At the r2SCAN meta-GGA level, HgGaAlTe2SSe (P1, No. 1) shows a ΔEf of -0.59 eV/atom.
At the PET-MAD-S 1.6 (machine-learned potential) level, Ga6AlBi7 (R3m, No. 160) shows a ΔEf of -0.03 eV/atom.
At the DFT (PBEsol) level, Pt3HgO6 (Cmmm, No. 65) shows a ΔEf of -0.58 eV/atom.
At the LAK level, HfZrN2O (I4mm, No. 107) (remark: doubtful: it includes the strain energy of another functional's geometry) shows a ΔEf of -2.48 eV/atom.
At the r2SCAN+SOC level, Ca4IrRh3Ag2 (Cm) shows a ΔEf of -0.32 eV/atom.
According to PET-OMat-S (machine-learned potential), Ru2Si3 (P63/mmc) has a ΔEf of -0.30 eV/atom.
According to DFT-LDA, orthorhombic PdSn (remark: doubtful: it includes the strain energy of another functional's geometry) has a ΔEf of -0.58 eV/atom.
At the DFT (PBEsol) level, Tl2ThSnS4 (P2/m, No. 10) shows a ΔEf of -1.00 eV/atom.